Task: estimate the DFT (r2SCAN) result for one Mn interstitial in porous carbon-doped oxide (SiCOH) with a methyl-to-Si ratio of 2/3 (for q = +1, averaged over cells with only the lowest-energy site of each counted) (remark: this method missed its lab check; the glass is a bond-switching model).
Answer: nearest-neighbor distance of Mn 2.26 Å